{"compound": "tetragonal TiV₂N", "space_group": "No. 129", "system": "substitutional Hf on the Ti site (Hf_{Ti}), substituted fraction x = 1/8", "method": "r2SCAN", "lattice constant a [Å]": 3.044, "lattice constant c [Å]": 10.17, "mean distance from the doped site to its 5 nearest neighbours [Å]": 2.189, "change in volume per atom [%]": 1.334}
{"compound": "Fe3PtNi4", "space_group": "I4/mmm", "system": "Co substituting for Pt, 1 in 4", "method": "PBEsol", "lattice constant a [Å]": 5.020, "lattice constant c [Å]": 7.149, "mean distance from the doped site to its 12 nearest neighbours [Å]": 2.469, "change in volume per atom [%]": -1.628}
{"compound": "trigonal Zr₃NiAuCuAl₃", "space_group": "No. 143", "method": "r2SCAN", "lattice constant a [Å]": 6.637, "lattice constant c [Å]": 4.001}
{"compound": "cubic Cs₂AgIrCl₆", "space_group": "No. 225", "method": "HSE06", "lattice constant a [Å]": 10.31, "density [g/cm³]": 4.723, "mean distance to the nearest neighbour [Å]": 2.667, "shortest distance between two atoms [Å]": 2.369}
{"compound": "monoclinic Ca₃Cu₃Zn₈", "space_group": "No. 12", "method": "r2SCAN", "lattice constant a [Å]": 13.24, "lattice constant b [Å]": 9.117, "lattice constant c [Å]": 4.273}
{"compound": "LaAuAl2", "space_group": "C2/m", "method": "r2SCAN", "lattice constant a [Å]": 7.501, "lattice constant b [Å]": 4.329, "lattice constant c [Å]": 6.113, "density [g/cm³]": 7.146, "mean distance to the nearest neighbour [Å]": 2.761, "mean distance from Al to its 10 nearest neighbours [Å]": 2.963}
{"compound": "orthorhombic Cd₄SSe₃", "space_group": "No. 25", "system": "substitutional Bi on the Cd site (Bi_{Cd}) (next to 1 S and 3 Se), substituted fraction x = 1/16", "method": "r2SCAN", "lattice constant a [Å]": 4.317, "lattice constant b [Å]": 8.688, "lattice constant c [Å]": 6.120, "mean distance from the doped site to its 4 nearest neighbours [Å]": 2.818, "change in volume per atom [%]": 2.733}
{"compound": "orthorhombic IrAl₃", "space_group": "No. 63", "method": "r2SCAN", "lattice constant a [Å]": 4.269, "lattice constant b [Å]": 7.395, "lattice constant c [Å]": 7.738, "density [g/cm³]": 7.428, "mean distance to the nearest neighbour [Å]": 2.509, "mean distance from Ir to its 11 nearest neighbours [Å]": 2.660}